Simulation summary

the intermediate in the aqueous cleavage of the Si-H bond of SiH3-H by HF2⁻ with NH4⁺ (3 further explicit waters, etchant at 1 mol/L, its parts already together, associative path; at this point: adduct) was studied in B3LYP-D4/C-PCM, where its Si-H distance (bond to the leaving group) equals 1.490 Å, its Si-F distance (new bond) equals 1.915 Å and its angle between the new bond and the bond to the leaving group equals 86 degrees.

the reactant complex of the gas-phase ligand exchange SiH2I2 + Al(N(CH3)2)3 → SiHI2N(CH3)2 + AlH(N(CH3)2)2 (S = 0) was studied in ωB97X-D3(BJ), where its Si-H distance (bond that the reaction breaks) equals 1.47 Å, its Si-H Mayer bond order (bond that the reaction breaks) equals 0.93, its Al-N distance (bond that the reaction breaks) equals 1.94 Å, its Al-N Mayer bond order (bond that the reaction breaks) equals 0.67, its Si-N distance (bond that the reaction forms) equals 1.96 Å and its Si-N Mayer bond order (bond that the reaction forms) equals 0.66.